Simulation summary

Crystal  Symmetry  System  Theory  Remark  ΔE_sub [eV]
orthorhombic pentaniobium trisilicide (Nb5Si3)  Fmmm  point defect Ti(Si) (10-fold site), substitution level 1/12  r2SCAN+SOC  doubtful: it includes the strain energy of another functional's geometry  2.86
HfIn2  P4/mmm  Sn substituting for In, 1 in 16  MACE-MPA-0 (machine-learned potential)  -  -0.27
orthorhombic Sr2Cu3ZnSn4  C222  point defect Bi(Sn) (site 1 of 3), substitution level 1/12  vdW-DF3-opt1  doubtful: it includes the strain energy of another functional's geometry  0.31
monoclinic Sc2MnS4  C2/m  point defect Au(Mn), substitution level 1/4  mBEEF  doubtful: it includes the strain energy of another functional's geometry  3.08
wolframite-type indium vanadate  P2/c  point defect Mn(In), substitution level 1/4  DFT-r2SCAN  doubtful: two programs disagree under PBEsol  -0.15
cubic Ba2ZnSn  Fm-3m  point defect Sr(Ba), substitution level 1/16  DFT-HSE06  doubtful: it includes the strain energy of another functional's geometry  0.09
orthorhombic Ca3Zn  Cmcm  point defect Zr(Ca) (6-fold site), substitution level 1/18  SevenNet-0 (machine-learned potential)  -  1.29
D022 TaPd3  I4/mmm  point defect Si(Pd) (site 1 of 2), substitution level 1/27  PET-OMat-S (machine-learned potential)  -  0.29
chalcopyrite CuGaTe2  I-42d  Mn substituting for Ga, 1 in 10  DFT-r2SCAN  -  0.05
C14 NbCo2  P63/mmc  Fe substituting for Co (site 1 of 2), 1 in 24  DFT-r2SCAN  -  0.07
cubic uranium dialuminide (UAl2)  Fd-3m  point defect Lu(U), substitution level 1/8  DFT-HSE06  doubtful: it includes the strain energy of another functional's geometry  -1.98
triclinic Y3TaO7  P-1  point defect P(O) (site 1 of 7), substitution level 1/28  DFT-r2SCAN  -  6.67
M-type gadolinium tantalate  C2/c  point defect Cl(O) (4-fold site), substitution level 1/16  SevenNet-l3i5 (machine-learned potential)  -  4.37
Sc2Te3  P-1  Sb substituting for Te (4-fold site), 1 in 18  MACE-MPA-0 (machine-learned potential)  -  1.53
Cs3KS2  P-4m2  Bi substituting for S, 1 in 8  DFT-PBEsol  -  3.02
orthorhombic CaIn2Te4  Cccm  point defect Bi(Te) (site 2 of 2), substitution level 1/16  DFT-PBEsol  -  1.48
CaCr2HfO6  R3  Sn substituting for Cr (site 1 of 2), 1 in 8  DFT-PBEsol  -  2.64
monoclinic Ca2ScSbO6  P2_1/c  point defect As(Sb), substitution level 1/4  DFT-PBEsol  -  0.75
tetragonal scheelite BVO  I4_1/a  point defect Mn(V), substitution level 1/4  DFT-r2SCAN  -  3.83
GaAl2Te3  C2/m  Si substituting for Al (next to 1 Al and 3 Te), 1 in 12  BLYP+D3(BJ)  doubtful: it includes the strain energy of another functional's geometry  1.97
antifluorite Mg2Ge  Fm-3m  Be substituting for Mg, 1 in 32  DFT-HSE06  doubtful: it includes the strain energy of another functional's geometry  1.58
rhombohedral Al7P3AsSb3  R3m  point defect S(P) (site 2 of 3), substitution level 1/9  DFT-r2SCAN  -  0.47
monoclinic MnCrF5  C2/c  point defect Ga(Mn), substitution level 1/4  DFT-r2SCAN  doubtful  2.11
trigonal Cu2Al3  P-3m1  point defect Hf(Al) (11-fold site), substitution level 1/27  DFT-HSE06  doubtful  0.62
tetradymite-type Bi2Te2Se  R-3m  I substituting for Te, 1 in 14  rVV10  -  -0.28
Y5Ge3  Fmmm  Zn substituting for Ge (9-fold site), 1 in 12  PET-OMat-S (machine-learned potential)  -  1.36
Zn2HfO4  Pbam  Ta substituting for Hf, 1 in 4  MACE-MPA-0 (machine-learned potential)  -  2.03
LaIrZn  P31m  Ga substituting for Zn, 1 in 9  PET-OMat-S (machine-learned potential)  -  -0.53
monoclinic K2Mg3SiP4  C2  point defect Cu(Mg) (site 1 of 3), substitution level 1/9  DFT-HSE06  -  1.93
tetragonal PtPd6Cu  P4/mmm  point defect Zn(Cu), substitution level 1/4  SevenNet-0 (machine-learned potential)  -  -1.14
tetragonal MgVPd14  P4/mmm  point defect Ag(Pd) (site 1 of 5), substitution level 1/28  MS0  doubtful: it includes the strain energy of another functional's geometry  0.16
InAl3As2Sb2  Cm  Ga substituting for In, 1 in 4  r2SCAN+rVV10  doubtful: it includes the strain energy of another functional's geometry  -0.11